Simulation summary

At the r²SCAN level, ordered In₀.₈Al₀.₂P₀.₆Sb₀.₄ in Imm2 (under 8 GPa) shows a V/N of 25.3 Å³/atom.
At the PBEsol level, AuCuGe₂Sr in I4̄m2 (+2.25% (001) biaxial strain) shows a V/N of 20.0 Å³/atom.
At the TPSS level, Al₃CuIrNiZr₃ in P6̄ shows a V/N of 16.5 Å³/atom.
At the HSE06 level, ordered CaCuSb₀.₅As₀.₅ in Imma shows a V/N of 21.5 Å³/atom.